Simulation summary

[PET-MAD-S 1.6 (machine-learned potential)] In1 Ru4 Sc5 (space group P4/mmm): stiffness matrix element C44 = 44.73 GPa, Poisson's ratio from the Hill-averaged bulk and shear moduli = 0.286, longitudinal wave speed cL in a polycrystal = 4.986 km s⁻¹, S-wave velocity of the polycrystalline material = 2.729 km s⁻¹, Debye temperature from elastic constants = 348.8 K
[HSE06] Cr1 Ga2 Ir1(110) surface (space group Fm-3m), d_slab = 6.4 Å: calculated electronic band gap = 0.0 eV
[r2SCAN] Cu1 Sn1 Zr1 (space group P63mc): average DOS within approximately ±0.2 eV of the Fermi level = 0.414 states/eV per atom
[BEEF-vdW] Ge2 Hf3 (space group P4/mbm), Ni_Hf defect (4-fold site), 1-in-18 replacement: average DOS within approximately ±0.4 eV of the Fermi level = 0.657 states/eV per atom
[HSE06] Cd2 Se1 Te1(010) surface (space group Cm), d_slab = 11.1 Å: conduction band minimum below the vacuum level = 3.9 eV
[PBEsol] Al2 O5 Sr2 (space group Ima2) (remark: doubtful): hole effective mass mh* harmonically averaged over directions = 1.408 m_e
[MS-B86bl] Ge4 Si3 Sn5 (space group Pm), Va_Si⁰ defect (next to 4 Sn), 24-site supercell, all Δμ = 0 relative to the elemental phases (remark: doubtful: it includes the strain energy of another functional's geometry): E_form = 0.5 eV
[r2SCAN] Ca8 N4 P1 (space group F-43m): unit-cell edge length a = 10.55 angstrom